Calculations on N occupying an interstitial site at the CsCl-type RuAl Σ5 (210)/[001] symmetric tilt grain boundary (2.51 solute atoms per nm²) with r2SCAN + Landauer transport (remark: this method missed its lab check on pure metals' clean boundaries; may not be converged) yield an increase in resistance-area product over the clean boundary of 0.61 fΩ m², an ASR (area-specific resistance) of 2.41 fΩ m², a mean reflection coefficient for electrons of 76.4 % and a Landauer conductance divided by cross-sectional area of 0.3163 ×10¹⁵ S/m².
With PBEsol + Landauer transport, we obtain for N at the Σ5 (310)[001] symmetric tilt grain boundary in fcc Cu (interstitial, 4.95 solute atoms per nm²) (remark: the same calculation in r2SCAN missed its lab check on pure metals' clean boundaries; may not be converged) an increase in resistance-area product over the clean boundary of 0.76 fΩ m², an ASR (area-specific resistance) of 0.911 fΩ m², a mean reflection coefficient for electrons of 51.1 % and a Landauer conductance divided by cross-sectional area of 0.5609 ×10¹⁵ S/m².
With PBEsol + Landauer transport, we obtain for interstitial B at the Σ7 (321)[-111] symmetric tilt grain boundary in CsCl-type NiAl (1.09 solute atoms per nm²) (remark: the same calculation in r2SCAN missed its lab check on pure metals' clean boundaries; may not be converged) an increase in resistance-area product over the clean boundary of 0.051 fΩ m², an ASR (area-specific resistance) of 0.761 fΩ m², a mean reflection coefficient for electrons of 44.4 % and a Landauer conductance divided by cross-sectional area of 0.5831 ×10¹⁵ S/m².
Calculations on Ta at the Σ5 (210)[001] symmetric tilt grain boundary in bcc Mo (substituting for Mo, 1.13 solute atoms per nm²) with LAK + Landauer transport (remark: the same calculation in r2SCAN missed its lab check on pure metals' clean boundaries; may not be converged) yield an increase in resistance-area product over the clean boundary of -0.007 fΩ m², an ASR (area-specific resistance) of 0.984 fΩ m², a mean reflection coefficient for electrons of 53.5 % and a Landauer conductance divided by cross-sectional area of 0.5430 ×10¹⁵ S/m².
Calculations on N at the (11-21)[1-100] symmetric tilt grain boundary in hcp Ru (interstitial, 4.77 solute atoms per nm²) with PBEsol + Landauer transport (remark: the same calculation in r2SCAN missed its lab check on pure metals' clean boundaries; the solute changed the boundary's structure; may not be converged) yield an increase in resistance-area product over the clean boundary of 0.162 fΩ m², an ASR (area-specific resistance) of 0.559 fΩ m², a mean reflection coefficient for electrons of 46.7 % and a Landauer conductance divided by cross-sectional area of 0.8343 ×10¹⁵ S/m².
Calculations on Al substituting for Si at the (011) twin boundary in MnP-type NiSi (1.51 solute atoms per nm²) with LAK + Landauer transport (remark: the same calculation in r2SCAN missed its lab check on pure metals' clean boundaries; the solute hardly binds there; the solute's site lies off the boundary plane; may not be converged) yield an increase in resistance-area product over the clean boundary of 0.24 fΩ m², an ASR (area-specific resistance) of 2.13 fΩ m², a mean reflection coefficient for electrons of 54.4 % and a Landauer conductance divided by cross-sectional area of 0.2553 ×10¹⁵ S/m².
With PBEsol + Landauer transport, we obtain for the θ-CuAl2 (112)[1-10] symmetric tilt grain boundary with P replacing Al (1.21 solute atoms per nm²) (remark: the same calculation in r2SCAN missed its lab check on pure metals' clean boundaries; may include another fault beside the boundary; a lower structure may exist; may not be converged) an increase in resistance-area product over the clean boundary of 0.098 fΩ m², an ASR (area-specific resistance) of 0.614 fΩ m², a mean reflection coefficient for electrons of 38.7 % and a Landauer conductance divided by cross-sectional area of 0.6300 ×10¹⁵ S/m².
Calculations on H at the asymmetric 52.2° grain boundary (3 -4 0)/(2 -11 10) (Σ75) in fcc Rh (lowest arrangement found, 3.69 solute atoms per nm²) with PBEsol + Landauer transport (remark: the same calculation in r2SCAN missed its lab check on pure metals' clean boundaries) yield an increase in resistance-area product over the clean boundary of 0.014 fΩ m², an ASR (area-specific resistance) of 0.437 fΩ m², a mean electron reflection probability for incidence from the (3 -4 0) grain of 50.6 %, a mean electron reflection probability for incidence from the (2 -11 10) grain of 50.0 % and a Landauer conductance divided by cross-sectional area of 1.151 ×10¹⁵ S/m².
With PBEsol + Landauer transport, we obtain for Ti substituting for Si at the asymmetric 82° grain boundary (-1 3 -2)/(-1 0 1) in C54 TiSi2 (lowest arrangement found, 9.93 antisite atoms per nm², with a the shortest axis and c the longest) (remark: the same calculation in r2SCAN missed its lab check on pure metals' clean boundaries; includes any change in the boundary's own structure; a lower structure may exist; may depend on the cell's size) an increase in resistance-area product over the clean boundary of 1.34 fΩ m².
Calculations on the Al-decorated Σ3(111)/[1-10] coherent twin GB in fcc-Ir (substituting for Ir, 5.21 solute atoms per nm²) with PBEsol + Landauer transport (remark: the same calculation in r2SCAN missed its lab check on pure metals' clean boundaries; may not be converged) yield an increase in resistance-area product over the clean boundary of 0.538 fΩ m², an ASR (area-specific resistance) of 0.635 fΩ m², a mean reflection coefficient for electrons of 54.9 % and a Landauer conductance divided by cross-sectional area of 0.8649 ×10¹⁵ S/m².
With PBEsol + Landauer transport, we obtain for Sc substituting for Al at the Σ3 (112)[1-10] symmetric tilt grain boundary in L12 Al3Sc (1.22 solute atoms per nm²) (remark: the same calculation in r2SCAN missed its lab check on pure metals' clean boundaries; may not be converged) an increase in resistance-area product over the clean boundary of 0.050 fΩ m², an ASR (area-specific resistance) of 1.79 fΩ m², a mean reflection coefficient for electrons of 50.2 % and a Landauer conductance divided by cross-sectional area of 0.2810 ×10¹⁵ S/m².
With r2SCAN + Landauer transport, we obtain for H at the asymmetric 61.9° grain boundary (1 -5 5)/(-7 -1 1) (Σ17) in fluorite CoSi2 (lowest arrangement found, 3.96 solute atoms per nm²) (remark: this method missed its lab check on pure metals' clean boundaries; may depend on the cell's size; may not be converged) an increase in resistance-area product over the clean boundary of -0.26 fΩ m², an ASR (area-specific resistance) of 2.70 fΩ m², a mean electron reflection probability for incidence from the (1 -5 5) grain of 68.4 %, a mean electron reflection probability for incidence from the (-7 -1 1) grain of 68.1 % and a Landauer conductance divided by cross-sectional area of 0.2526 ×10¹⁵ S/m².
Calculations on P substituting for Si at the (112)[1-10] symmetric tilt grain boundary in C11b MoSi2 (1.22 solute atoms per nm²) with LAK + Landauer transport (remark: the same calculation in r2SCAN missed its lab check on pure metals' clean boundaries; may not be converged; sensitive to the cell, as the crystal has few channels) yield an increase in resistance-area product over the clean boundary of -3.4 fΩ m², an ASR (area-specific resistance) of 13.0 fΩ m², a mean reflection coefficient for electrons of 60.2 % and a Landauer conductance divided by cross-sectional area of 0.04628 ×10¹⁵ S/m².